Calculations on gaseous IrCl3 with PBE0-D3(BJ) yield a center-to-ligand Ir-Cl distance of 2.173 angstrom.

Calculations on the reactant complex of the gas-phase insertion IrCl3 + SiCl2 → Ir(SiCl3)Cl2 (triplet) with ωB97X-D3(BJ) yield an iridium–chlorine distance for the bond that the reaction cleaves of 2.25 angstrom, a Mayer bond order (MBO) of the Ir–Cl bond cleaved during the reaction of 0.92, an Ir–Si separation for the bond created by the reaction of 2.17 angstrom, a Mayer bond order for the iridium–silicon bond established in the course of the reaction of 1.38, a Si–Cl separation for the bond created by the reaction of 3.20 angstrom and a Mayer bond order for the silicon–chlorine bond established in the course of the reaction of 0.10.

With ωB97X-D3(BJ), we obtain for the gas-phase protolysis Ir(EtCp)(CO)2 + HCl → IrCl(CO)2 + EtCpH (EtCpH: 1-ethylcyclopentadiene) a length of the newly formed Ir–Cl bond in the first product of 2.23 angstrom, a first-product Mayer bond order for the newly created Ir–Cl bond of 0.98, a q_Hirshfeld(Ir) in product 1 of 0.11 e, a H–C internuclear separation for the new bond in the second-listed product of 1.11 angstrom and a Mayer bond order between the newly bonded H and C atoms in the second product of 0.92.

Calculations on the gas-phase protolysis IrCl(CO)3 + H2O2 → Ir(OOH)(CO)3 + HCl with ωB97X-D3(BJ) yield a bond length r(Ir–Cl) (reactant 1, reacting bond) of 2.33 angstrom, a Mayer bond order (MBO) of the reactive Ir–Cl bond in the first reactant of 0.75, a Hirshfeld atomic charge on iridium in reactant 1 of 0.00 e, a length of the hydrogen–oxygen bond that reacts in the second reactant of 0.97 angstrom and a Mayer bond order of the reacting H-O bond in the second reactant of 0.98.

With ωB97X-D3(BJ), we obtain for the transition state of the gas-phase ligand exchange IrCl(CO)3 + SiH(CH3)3 → IrH(CO)3 + SiCl(CH3)3 (singlet path, step 2 of 2) an iridium–chlorine distance for the bond that the reaction cleaves of 2.44 angstrom, a Mayer bond order (MBO) of the Ir–Cl bond cleaved during the reaction of 0.41, a silicon–hydrogen distance for the bond that the reaction cleaves of 3.03 angstrom, a Mayer bond order (MBO) of the Si–H bond cleaved during the reaction of 0.00, an Ir–H separation for the bond created by the reaction of 1.62 angstrom and a Mayer bond order for the iridium–hydrogen bond established in the course of the reaction of 0.80.